Calculated properties

formula & case & functional & remark & ¹¹⁵In nuclear quadrupole coupling constant (C_Q) [MHz] & EFG tensor asymmetry \\
\hline
low-density amorphous InGaZnO₄ (5.53 g/cm³) & In atom (bonded to 5 O; 2.97 Å from the defect) at an O vacancy holding one H (charge -1; as H on metal; the missing O was bonded to 4 In; nearest metals In at 1.9 Å, In at 2.0 Å, In at 2.5 Å, In at 2.7 Å and Ga at 3.6 Å) & DFT (r2SCAN) & such values missed their lab check, which had only other elements; a learned potential made the glass; metals trap two of the electrons, and in HSE06 such forms are almost never as stable as charge +1; includes a lasting rearrangement of the glass; the sign means little, as η is near 1 & -290 & 0.99 \\